First-principles data

When HoAgS2 [P43212] is calculated with r2SCAN meta-GGA, the formation energy per atom is -1.6 eV atom⁻¹.

When Cs2B12Br12 [R-3] is calculated with r²SCAN+rVV10 shifted to the HSE06 gap, the static index of refraction (electronic only) is 1.82, the ε∞ is 3.33, the real refractive index (589 nm) is 1.86, the double refraction at long wavelengths is 0.002, the birefringence at a wavelength of 589 nm is 0.003 and the constringence is 36.

We ran r2SCAN meta-GGA on Ba2BiCuO6 [I4/mmm] and found that its unscreened plasma frequency is 0.43 eV, its vF,rms is 1.53 ×10⁵ m/s, its interconnect figure of merit ρλ is 476 ×10⁻¹⁶ Ω m², its lowest Drude plasma frequency is 0.33 eV, its maximum plasma energy ħω_p is 0.58 eV and its resistivity × MFP along the best axis is 347 ×10⁻¹⁶ Ω m².

We ran HSE06 hybrid DFT on Cs2CoPd2S4 [Fmmm] and found that its theoretical Eg^dir is 2.11 eV.